First-principles data

HSE06 predicts that a Si vacancy near the SiO2/Si(111) interface (0.7 Å into Si from interface 2, site bonded to 1 O and 3 Si) (remark: one site in one model; not converged with the cell's size; this method missed its lab check) has a vertical trap level ET − EV(Si) for charge 0 → -1 of 1.06 eV, an energy gained by relaxing the defect in charge state -1 from the geometry of charge state 0 of 0.17 eV, a vertical trap level ET − EV(Si) for charge -1 → 0 of 0.71 eV, an energy gained by relaxing the defect in charge state 0 from the geometry of charge state -1 of 0.18 eV and a ΔQ (0/-1) of 1.6 amu^½ Å.
HSE06 gives a Si vacancy near the Si3N4/Si(001) interface (Si side of interface 1, 3.8 Å in, site bound to 4 Si) (remark: one site in one model; a metastable level; the defect moves or rebonds away from this site; includes a wider rearrangement of the stack; the carrier is trapped on other atoms nearby; not converged with the cell's size; this method missed its lab check; includes rebonding) a vertical trap level ET − EV(Si) for charge +1 → 0 of 0.89 eV, an energy gained by relaxing the defect in charge state 0 from the geometry of charge state +1 of 0.84 eV, a vertical trap level ET − EV(Si) for charge 0 → +1 of -0.12 eV, an energy gained by relaxing the defect in charge state +1 from the geometry of charge state 0 of 0.17 eV and a ΔQ (+1/0) of 19.3 amu^½ Å.
HSE06 gives interstitial H near the Al2O3/Si(001) interface (7.9 Å into the Si from interface 2, lower (001) face of Si against Al2O3, bonded to 2 Si at charge +1 and to 1 Si at charge -1) (remark: one site in one model; a metastable level; its depth differs with its charge; this method missed its lab check; includes rebonding) a vertical trap level ET − EV(Si) for charge +1 → 0 of 1.09 eV, an energy gained by relaxing the defect in charge state 0 from the geometry of charge state +1 of 0.22 eV, a vertical trap level ET − EV(Si) for charge 0 → +1 of 0.79 eV, an energy gained by relaxing the defect in charge state +1 from the geometry of charge state 0 of 0.08 eV and a ΔQ (+1/0) of 5.2 amu^½ Å.
HSE06 gives a Si vacancy near the Si4O5N2/Si(001) interface (Si side of interface 1, 7.7 Å in, site bound to 4 Si) (remark: one site in one model; a broken-symmetry spin state; this method missed its lab check) a vertical trap level ET − EV(Si) for charge 0 → -1 of 0.93 eV, an energy gained by relaxing the defect in charge state -1 from the geometry of charge state 0 of 0.22 eV, a vertical trap level ET − EV(Si) for charge -1 → 0 of 0.52 eV, an energy gained by relaxing the defect in charge state 0 from the geometry of charge state -1 of 0.18 eV and a ΔQ (0/-1) of 2.6 amu^½ Å.